First-principles data

According to PBEsol, a Zn dopant on an In site (Zn_In) in Ba9In4N (barium indium nitride) [P-1] (1 in 8) has an electronic DOS in a window of about ±0.4 eV centered on the Fermi energy of 0.979 states/eV per atom. According to r2SCAN+SOC, a neutral Y vacancy (14-fold site) in Y3ZrRh4 [P4/mmm] (32-atom cell) has an electronic DOS in a window of about ±0.4 eV centered on the Fermi energy of 0.498 states/eV per atom.